[r²SCAN] NbSSe [P3̄m1, trigonal], W at the Nb position, sublattice concentration 1/8 (remark: doubtful): density of states within about 0.4 eV of the Fermi level = 0.589 states/eV per atom
[revTPSS] Ge₇Si₅ [R3, rhombohedral], Al at the Si position (site 1 of 5), sublattice concentration 1/10: computed gap between filled and empty levels = 0.000 eV
[SevenNet-0 (machine-learned potential)] Cu2NiSn [P21/m] (remark: without LO-TO splitting): highest zone-center phonon frequency = 217 cm-1
[GGA-PBE] AlGaN₂ [Cm, monoclinic], neutral Al antisite on the Ga site (site 1 of 3), 48-atom simulation cell, with respect to the elemental phases: formation energy = -1.86 eV
[GGA-PBEsol] Al₂InP₃ [I4̄m2, tetragonal], Ge at the In position, sublattice concentration 1/5: lattice constant a = 3.940 Å, lattice constant c = 16.76 Å, mean distance from the doped site to its 4 nearest neighbours = 2.394 Å, change in volume per atom = -1.355 %
[r²SCAN] Mg5Hg3 [P63/mcm], neutral Hg-on-Mg antisite (8-fold site), 32-atom cell, Mg-rich: formation energy = 1.13 eV
[PBE+D3(BJ)] GaSb₃Se₄Te₂, neutral Sb antisite on the Te site (site 2 of 2) in a sheet, 20-atom simulation cell, with respect to the elemental phases (remark: doubtful: it includes the strain energy of another functional's geometry): formation energy = 1.15 eV
[PBE+D3(BJ)] BiSb3Se3Te3 [Cm], sheet, 2 layers: computed smallest direct gap = 0.357 eV
[GGA-PBE] Ge [P43212], Al substituting for Ge (site 2 of 2), 1 in 24: lattice constant a = 6.069 Å, lattice constant c = 6.938 Å, mean distance from the doped site to its 4 nearest neighbours = 2.545 Å, change in volume per atom = -0.720 %
[SevenNet-l3i5 (machine-learned potential)] (112̄0) B₄FeMg surface [P6/mmm, hexagonal], film thickness 7.5 Å: surface energy = 1.59 J/m2
[GGA-PBEsol] MoS₂, freestanding sheet: ionization energy = 5.97 eV
[rev-vdW-DF2] L10 PdPt [P4/mmm], (110) surface, 13.6 Å film (remark: doubtful: it includes the strain energy of another functional's geometry): surface energy = 2.09 J/m2
[SevenNet-l3i5+D3(BJ) (machine-learned potential)] Ga3AlN4 [Cm], (010) surface, 8.0 Å film: surface energy = 2.17 J/m2
[GGA-PBEsol] Sr2Pt2Cd [Immm], (100) surface, 6.8 Å film: density of states within about 0.2 eV of the Fermi level = 0.363 states/eV per atom
[DFT-LDA] AlAs₄Ga₃ [P4̄m2, tetragonal], neutral vacancy on the Ga sublattice (site 2 of 2), +1% biaxial (001) strain, 32-atom supercell, elemental reference states (remark: doubtful: it includes the strain energy of another functional's geometry): formation energy = 3.42 eV
[GGA-PBEsol] Ba2AlSb, (010) film, about 10 Å thick (on the ordered crystal's own axes), with As for the outermost Sb: work function = 2.73 eV
[DFT-LDA] GeSb2SeTe3 [R3m], neutral Ge interstitial, 28-atom cell, from the pure elements (remark: doubtful: it includes the strain energy of another functional's geometry): formation energy = 1.36 eV
[SevenNet-l3i5 (machine-learned potential)] BaO₃S [Pnma, orthorhombic]: elastic Debye temperature = 266.6 K
[revPBE] AlInO₃ [R32, rhombohedral]: computed widest gap near the Fermi level = 2.656 eV, computed gap between filled and empty levels = 2.656 eV
[PBE+D3(BJ)] Al₂H₈Mg, freestanding sheet: electron affinity = 3.15 eV
[GGA-PBEsol] (112̄0) GeMg₂Se₃ surface [P3̄m1, trigonal], film thickness 5.9 Å: surface energy = 0.86 J/m2
[GGA-PBEsol] (101̄1) GeSb₂Te₄ surface [R3̄m, rhombohedral], film thickness 11.0 Å (remark: doubtful): distance between the film's outermost nuclei = 10.24 Å
[rVV10] MoSTe₃W [C2/m, monoclinic]: formation energy = -0.26 eV/atom
[GGA-PBE] (0 0 1) rock-salt AsIn surface, film thickness 17.3 Å: surface energy = 0.30 J/m2; vs experiment: AsIn (F-43m): surface energy 0.43 J/m² (single crystal, (110) face, indentation)